DFT results

With HSE06-D3(BJ)//r²SCAN+rVV10, we obtain for the etch step (*Ge)(*Si)SiH2 + H(g) → (*Ge)SiH3 + *Si• (H• breaking the Si-Si back bond; once the site has reacted with 1 H2) on hydrogen-passivated Si0.5Ge0.5(100)-2×1 surface with a single H bonded to every dimer atom (at a site with one Si that starts bonded to H at 1.49, H at 1.49, Si at 2.35 and Ge at 2.39 Å, whose 2.35 Å bond breaks, 1.22 nm² cell) (remark: its k-points omit Γ, so the gap may be too wide; one random arrangement of the alloy) a theoretical pre-reaction bandgap of the thin slab with surface states of 2.14 eV, an E_HOMO − E_vac of the slab before reaction of -5.26 eV, an energy of the lowest unoccupied state of the initial slab, referenced to vacuum of -3.12 eV and a theoretical band gap of the thin slab with adsorbed products, including surface states of 1.17 eV.